Simulation summary

HSE06 ΔSCF on r2SCAN geometries predicts that the V_{O}–Ga_{Zr} pair in monoclinic zirconium oxide in No. 14 (charge -1, on the O site with 3 Zr at 2.05 to 2.16 Å, atom: Ga with 3 O at 1.95 to 2.38 Å, part of the defect) (remark: such values missed their lab check, which had only other elements) has a core-level Ga 2p binding-energy shift (relative to Ga on Zr's site at charge -1) of -0.31 eV. r2SCAN meta-GGA gives an Oᵢ center in titanium disilicide in No. 63 (most stable position, O coordination: 2 Si + 2 Ti, O source: O₂(g)) (remark: not checked against measurements) a solution energy (without zero-point energy) of -0.67 eV and a solution energy (with zero-point energy) of -0.63 eV. rev-vdW-DF2 gives an ordered monolayer of the carboxylic acid C3H6O2 (R-COOH → RCOO* + H*, R = ethyl, H* on a surface anion) on pristine Cu₂O(111) (Γ = 3.23 molecules nm⁻², 1/cell) (remark: not checked against measurements; a non-stoichiometric surface may be more stable; protons moved, so the layer isn't quite the equation's product; includes a rearrangement of the surface) a reaction energy per molecule (from the uncoated surface and the gas, negative if favourable) of -1.68 eV and a reaction energy per area (from the uncoated surface and the gas, negative if favourable) of -5.4 eV/nm². transition-state theory on rev-vdW-DF2//r2SCAN+rVV10 predicts that the reaction Hf(NMe2)4 → C8H23HfN4* + H* (by C-H scission; Hf(NMe2)4 = tetrakis(dimethylamido)hafnium) at a full inhibitor layer of 2,2,6,6-tetramethyl-3,5-heptanedione (enol) (bound by Hthd → C11H19O2* + ½ H2; 1.3 per nm²) on bare Cu(111) (1.48 nm² cell, gas at 10 Pa) (remark: not checked against measurements; the inhibitors move aside, over an unknown barrier; with estimated vibrations) has a log10 of the rate constant of the reaction from the adsorbed state in s⁻¹ (250 °C) of -0.5. B2GP-PLYP-D3(BJ)//ωB97X-D3(BJ) predicts that the gas-phase ion-pair formation e⁻ + TiCl4(SMe2) → TiCl3(SMe2)⁺ + Cl⁻ + e⁻ (remark: not checked against measurements) has a thermochemical threshold energy at 0 K of 6.88 eV. DFT (PBEsol) gives wurtzite Al₀.₇₅Sc₀.₂₅N with 4.17% Zn and 4.17% Si on the cation sublattice (zero stress, one Al₃₂Sc₁₂Si₂Zn₂N₄₈ special quasirandom structure (SQS), single-domain) (remark: the same calculation in r2SCAN+rVV10 missed its lab check) a piezoelectric constant d33 of 17.5 pm/V, a piezoelectric constant d31 of -6.5 pm/V, a piezoelectric constant d15 of -3.1 pm/V and a piezoelectric constant d33,f of a clamped film (along c) of 10.18 pm/V. RPBE on r2SCAN+rVV10 geometries predicts that the short-circuited TiN(111)/Pca2_1-Hf₀.₅Zr₀.₅O₂(001)/TiN(111) heterostructure with each electrode terminated by its Ti plane (ordered-alloy film of 8 cation layers, rocksalt TiN strained to the film lattice, monodomain with sharp interfaces, P relative to cubic fluorite, 1/2 N added per outermost cation at the top interface, P directed toward the top electrode) (remark: not checked against measurements; a band edge is near the Fermi level in r2SCAN+rVV10, so carriers may spill into the film; the reference film became distorted at an interface) has a shift of the top interface's electron barrier from the stoichiometric interface's of -0.18 eV. DFT (PBEsol) gives the band of the C-H stretch of CH3 bonded to N (the 5th highest in wavenumber of 5 such; one mode per cell) at the reacting site after the step Hf(NMe2)4 → Hf(NMe2)3* + NMe2* on Ru(0001) with no preadsorbed species (supercell cross-section 1.0 nm²) (remark: not checked against measurements; the product may have lower forms) an infrared intensity (per cell, field normal to the surface) of 0.0 km/mol. r2SCAN+rVV10//rev-vdW-DF2 gives the splitting of surface-bound Si₂H₆ into 2 surface-bound SiH₃ fragments on silicon-terminated TaSi₂(10-12) (remark: the same calculation in rev-vdW-DF2 missed its lab check; an adsorbate has partly split; it probably has a faster way to split; no saddle, as the path falls straight to the products) an energy of the proposed path's top above the adsorbed reactant of 0.22 eV. ωB97X-D3(BJ) predicts that gaseous AlHF⁺ (singlet, cation of: fluorohydridoaluminium) has a Al-H distance of 1.541 Å, a Al-F distance of 1.598 Å and a F-Al-H angle of 180 degrees. RPBE-D3//r2SCAN+rVV10 gives SiH2I2 adsorbed on bare Si0.5Ge0.5(100), with buckled dimers (p(2×2)) (coverage 0.82 per nm², intact) (remark: the same calculation in r2SCAN+rVV10 missed its lab check; one random arrangement of the alloy; at best metastable, as a reacted form is lower in r2SCAN+rVV10) an adsorption energy (negative if bound) of -0.66 eV. CCSD(T)//ωB97X-D3(BJ) gives dissociative electron attachment to gas-phase MnO(OH)₂ yielding O⁻ and Mn(OH)₂ (remark: not checked against measurements; some of this molecule's thresholds have a large triples correction; spin-contaminated) a thermochemical threshold energy at 0 K of 1.68 eV.